- non-crystalline In–Ga–Zn oxide with [In]:[Ga]:[Zn] = 2:1:2, In atom (neighbours O at 2.03, 2.07, 2.08 and 2.11 Å; nearest metal Ga at 3.32 Å; 2.54 Å from the defect) at interstitial H (charge +1; as a hydroxyl; nearest metals In at 2.5 Å, In at 2.5 Å, In at 2.7 Å, Zn at 3.0 Å and In at 3.3 Å): LAK ΔSCF on r2SCAN geometries (remark: not checked against measurements; a learned potential made the glass; without the cell's charged background, about 0.2 eV higher per unit of positive charge) core-level In 3d binding-energy shift (relative to its element's mean in the defect-free film) 0.60 eV
- N<sub>2</sub>(ads) on NH-precovered Ir(211) with a NH areal density of 9.1 × 10^14 cm⁻², surface cell area 1.09 nm²: rev-vdW-DF2 (remark: the layer rearranges into a higher form than its reference, and a lower one may exist) net Bader charge on the adsorbate -0.25 e, work function change on adsorption 0.31 eV, highest harmonic wavenumber of the adsorbate 2108 cm-1